Computed values

(0 0 1)-oriented beta-sodium tetrathiophosphate surface, thickness t = 13.8 Å
functional: PET-OMat-S+D3(BJ) (machine-learned potential)
surface energy: 0.48 J m⁻²

(1 1 0)-oriented Heusler Ni2MnSn surface, thickness t = 8.4 Å
functional: GGA-PBE
remark: doubtful: it includes the strain energy of another functional's geometry
surface energy: 1.33 J m⁻²

MoPt (Pmma), (001) surface, 4.9 Å film
functional: GGA-PBEsol
surface energy: 2.41 J m⁻²

(1 0 0)-oriented ScAu2 surface (I4/mmm), thickness t = 5.3 Å
functional: MACE-MPA-0 (machine-learned potential)
surface energy: 1.36 J m⁻²

Li2RhGa (F-43m), (110) surface, 8.4 Å film
functional: GGA-PBE
remark: doubtful: it includes the strain energy of another functional's geometry
surface energy: 1.02 J m⁻²

InGaAlAs3 (P3m1), (11-20) surface, 4.1 Å film
functional: PBE+D3(BJ)
remark: doubtful: it includes the strain energy of another functional's geometry
surface energy: 0.65 J m⁻²

(11-20)-oriented PtIr surface (R-3m), thickness t = 6.9 Å
functional: GGA-PBE
remark: doubtful: it includes the strain energy of another functional's geometry
surface energy: 2.29 J m⁻²

(11-20)-oriented LiCuS surface (P6_3/mmc), thickness t = 7.8 Å
functional: revPBE+D3(BJ)
remark: doubtful: it includes the strain energy of another functional's geometry
surface energy: 0.96 J m⁻²

(11-20)-oriented WC-type molybdenum mononitride surface, thickness t = 5.7 Å
functional: GGA-PBEsol
surface energy: 2.23 J m⁻²

TiGaSb (Fdd2), (100) surface, 6.6 Å film
functional: PET-OMat-S (machine-learned potential)
surface energy: 1.09 J m⁻²

(0 1 0)-oriented Fe3Co surface (Cmmm), thickness t = 8.1 Å
functional: SevenNet-0 (machine-learned potential)
surface energy: 1.61 J m⁻²

(11-20)-oriented K2PtC2 surface (P-3m1), thickness t = 10.4 Å
functional: r²SCAN+rVV10
surface energy: 0.48 J m⁻²

(0 0 1)-oriented OsSbS surface (P2_1/c), thickness t = 5.8 Å
functional: PET-OMat-S (machine-learned potential)
surface energy: 1.12 J m⁻²

(1 1 0)-oriented niobium mononitride surface (I4_1md), thickness t = 7.1 Å
functional: SCAN
remark: doubtful: it includes the strain energy of another functional's geometry
surface energy: 2.91 J m⁻²

(1 1 0)-oriented ordered In0.25Al0.75 surface (Pmmm), thickness t = 7.2 Å
functional: DFT-LDA
remark: doubtful: it includes the strain energy of another functional's geometry
surface energy: 0.73 J m⁻²

TiNbCN (P4/mmm), (110) surface, 8.7 Å film
functional: GGA-PBEsol
surface energy: 1.58 J m⁻²

(0 0 1)-oriented Pd2Ni3 surface (C2/m), thickness t = 16.4 Å
functional: SevenNet-l3i5 (machine-learned potential)
surface energy: 2.03 J m⁻²

(11-20)-oriented alpha-silver aluminum oxide surface, thickness t = 5.8 Å
functional: PET-MAD-S 1.6 (machine-learned potential)
surface energy: 1.29 J m⁻²

(1 0 0)-oriented TiPtSi2 surface (Pmn2_1), thickness t = 4.0 Å
functional: GGA-PBE
surface energy: 1.12 J m⁻²

(1 0 0)-oriented tantalum diarsenide surface (C2/m), thickness t = 8.1 Å
functional: PW91
remark: doubtful: it includes the strain energy of another functional's geometry
surface energy: 1.45 J m⁻²

(11-20)-oriented LiNiSSe surface (P3m1), thickness t = 5.2 Å
functional: PBE+rVV10L
remark: doubtful: it includes the strain energy of another functional's geometry
surface energy: 0.74 J m⁻²

zinc-blende GaP (F-43m), (110) surface, 11.5 Å film
functional: PBE+D3
remark: doubtful: it includes the strain energy of another functional's geometry
surface energy: 0.96 J m⁻²
lab value: surface energy 0.94 J/m² ((110) face, fracture energy, fracture experiments)

(1 1 0)-oriented rock-salt chromium mononitride surface, thickness t = 4.3 Å
functional: GGA-PBE
remark: not the ground state; doubtful: it includes the strain energy of another functional's geometry
surface energy: 1.87 J m⁻²

(1 1 0)-oriented Nb2Cr2CN surface (P4mm), thickness t = 4.3 Å
functional: SevenNet-l3i5 (machine-learned potential)
surface energy: 2.03 J m⁻²